[r2SCAN+rVV10] In2Ag2Te3Se [C2, no. 5], at T = 300 K: lattice thermal conductivity = 1.1 W/(m K), isotopically pure lattice thermal conductivity = 1.1 W/(m K), lattice thermal conductivity in 100 nm grains = 0.73 W/(m K), lattice thermal diffusivity = 0.86 mm²/s, isochoric heat capacity = 1.26 MJ/(m³ K), heat capacity weighted anharmonic linewidth percent of frequency = 6.1
[r2SCAN + spin-orbit coupling] bulk Janus 3R-molybdenum sulfide selenide (remark: The undoped crystal's own electrons and holes change the coefficient by 10 μV/K or more up to 10¹⁸ per cm³ at 900 K, and the second set's often at heavier doping and lower temperature too. Those values hang on the gap, and on giving electrons and holes the same relaxation time. r2SCAN usually makes a gap too narrow. HSE06 gives these bands a gap of 1.33 eV): undoped Seebeck coefficient (a, 600 K) = -72 μV/K, undoped Seebeck coefficient (a, 900 K) = -32 μV/K, undoped Seebeck coefficient (c, 600 K) = -188 μV/K, undoped Seebeck coefficient (c, 900 K) = -124 μV/K
[r2SCAN and HSE06] CoCaOS [P6_3mc, no. 186]: largest shear thickness coupling k2 = 2.8 %, largest clamped film e31f = 0.55 C/m², largest harvesting figure = 3.1 GPa
[r²SCAN] Al3Y5C4 [P4/mbm, no. 127]: highest phonon frequency = 594 cm-1, mean phonon frequency = 290 cm-1, Debye temperature of the mean phonon frequency = 556 K, widest phonon gap = 71 cm-1, zero point energy = 53.9 meV/atom, isochoric specific heat at 298 K = 0.434 J/(g K)
[HSE06] K2TaCl6 [Fm-3m]: electronic permittivity = 3.10, refractive index = 1.76, birefringence = 0.000, reflectance below the gap = 0.076, electronic polarisability = 23.1 Å³ per formula unit [measured: K2TaCl6 (phase not stated): refractive index 1.789]
[r²SCAN] AlH3 [Pnnm], at 300 K: median free path (heat carriers) = 71 nm, median speed (heat carriers) = 4.5 km/s, median lifetime (heat carriers) = 13 ps
[r2SCAN+rVV10] GeSb2Se4 [R3m, no. 160]: rms displacement along one axis at 298 K (Ge) = 0.120 Å, rms displacement along one axis at 298 K (Sb) = 0.124 Å, rms displacement along one axis at 298 K (Se) = 0.111 Å
[HSE06] KYbP2O7 [P21/c]: electronic permittivity = 2.40, refractive index = 1.55, birefringence = 0.023, reflectance below the gap = 0.046, electronic polarisability = 12.8 Å³ per formula unit